First-principles data

compound & case & functional & remark & result \\
\hline
the reaction Ru(EtCp)2* → Ru(cyclo[C(CHCH3)CHCHCHCH])(EtCp)* + H* on Ru(0001) precovered with 1.3 (EtCp) per nm² & 1.59 nm² cell & RPBE//rev-vdW-DF2 & the reactant is unbound in this method, so this means little & intrinsic activation energy of the surface step, from the adsorbed reactant 0.96 eV \\
N2(ads) → 2 N(ads) on Mo(110) covered with 7.1 NH nm⁻² & surface cell area 1.12 nm² & optB88-vdW//rev-vdW-DF2 & the same calculation in rev-vdW-DF2 missed its lab check on clean surfaces' barriers; the layer has a lower arrangement that the search missed; the layer rearranges into a higher form than its reference, and a lower one may exist; the search may have missed a lower arrangement of the layer & intrinsic activation energy of the surface step, from the adsorbed reactant 0.63 eV; reverse reaction barrier with respect to separately adsorbed products 2.81 eV; TS energy shift, covered minus clean surface, gas-referenced 0.62 eV \\